Calculations on TiN(001) film on Si(001) substrate, Pt on the Ti site at the interface (areal density 0.67 × 10¹⁴ cm⁻²) with DFT (r2SCAN) (remark: an idealized interface; this method failed its lab check) yield a ΔΦBn (doped − undoped) of 0.06 eV.
With DFT (r2SCAN), we obtain for interstitial O at the PtSi(001)/Si(001) interface (areal density 0.84 × 10¹⁴ cm⁻²) (remark: another sort of site lies lower; the Fermi level reaches a band edge; an idealized interface; this method failed its lab check) a ΔΦBn (doped − undoped) of 0.02 eV.
With DFT (r2SCAN), we obtain for Ge_Si at the CoSi2(110)/Si(110) interface (areal density 0.8 × 10¹⁴ cm⁻²) (remark: an idealized interface; this method failed its lab check) a ΔΦBn (doped − undoped) of 0.00 eV.
With DFT (r2SCAN), we obtain for As impurity on the Si site at the Al(001)/Si(001) interface (areal density 1.69 × 10¹⁴ cm⁻²) (remark: a lone dopant may differ; an idealized interface; this method failed its lab check) a ΔΦBn (doped − undoped) of -0.10 eV.
Calculations on Pt in place of Ni at the interface of NiGe(010) on Ge(001) (1.55×10¹⁴ per cm²) with hybrid DFT (HSE06) (remark: a coarse k-mesh; an idealized interface; the same calculation in r2SCAN failed its lab check) yield a ΔΦBn (doped − undoped) of -0.03 eV.
Calculations on substitutional B on the Si site at the PdSi(001)/Si(111) interface (areal density 1.3 × 10¹⁴ cm⁻²) with DFT (r2SCAN) (remark: the Fermi level reaches a band edge; an idealized interface; this method failed its lab check) yield a ΔΦBn (doped − undoped) of 0.22 eV.
Calculations on Te in place of P at the interface of TiN(001) on InP(001) (1.43×10¹⁴ per cm²) with DFT (r2SCAN) (remark: the Fermi level reaches a band edge; a lone dopant may differ; an idealized interface; this method failed its lab check on Si and Ge) yield a ΔΦBn (doped − undoped) of 0.27 eV.
With DFT (r2SCAN), we obtain for GaN(0001) contacted by Pt(001), with hydrogen in an interstitial site at the interface (areal density 0.71 × 10¹⁴ cm⁻²) (remark: an idealized interface; this method failed its lab check on Si and Ge) a ΔΦBn (doped − undoped) of 0.00 eV.
Calculations on substitutional P on the Si site at the TiSi(010)/Si(110) interface (areal density 1.59 × 10¹⁴ cm⁻²) with hybrid DFT (HSE06) (remark: an idealized interface; the same calculation in r2SCAN failed its lab check) yield a ΔΦBn (doped − undoped) of -0.02 eV.
With DFT (r2SCAN), we obtain for Ti in place of Pt at the interface of PtSi(001) on Si(001) (0.84×10¹⁴ per cm²) (remark: the Fermi level reaches a band edge; an idealized interface; this method failed its lab check) a ΔΦBn (doped − undoped) of -0.06 eV.
Calculations on F_i at the Mo(110)/4H-SiC(0001) interface (areal density 0.61 × 10¹⁴ cm⁻²) with DFT (r2SCAN) (remark: another sort of site lies lower; an idealized interface; this method failed its lab check on Si and Ge) yield a ΔΦBn (doped − undoped) of -0.05 eV.
Calculations on Sb in place of Si at the interface of TiSi(111) on Si(001) (0.56×10¹⁴ per cm²) with DFT (r2SCAN) (remark: an idealized interface; this method failed its lab check) yield a ΔΦBn (doped − undoped) of -0.06 eV.
With DFT (r2SCAN), we obtain for Zr in place of Co at the interface of CoSi2(111) on Si(111), type B (0.65×10¹⁴ per cm²) (remark: another sort of site lies lower; an idealized interface; this method failed its lab check) a ΔΦBn (doped − undoped) of -0.05 eV.
With hybrid DFT (HSE06), we obtain for Be in place of In at the interface of TiN(001) on InP(001) (1.43×10¹⁴ per cm²) (remark: the Fermi level reaches a band edge; a coarse k-mesh; an idealized interface; the same calculation in r2SCAN failed its lab check on Si and Ge) a ΔΦBn (doped − undoped) of 1.22 eV.
Calculations on interfacial Si occupying the In site at the Au(001)/InP(001) contact (areal density 1.43 × 10¹⁴ cm⁻²) with hybrid DFT (HSE06) (remark: a nearly equal site gives another shift; the Fermi level reaches a band edge; an idealized interface; the same calculation in r2SCAN failed its lab check on Si and Ge) yield a ΔΦBn (doped − undoped) of -0.58 eV.
Calculations on Se in place of Ge at the interface of NiGe(001) on Ge(001) (1.03×10¹⁴ per cm²) with DFT (r2SCAN) (remark: a nearly equal site gives another shift; the Fermi level reaches a band edge; an idealized interface; this method failed its lab check) yield a ΔΦBn (doped − undoped) of -0.13 eV.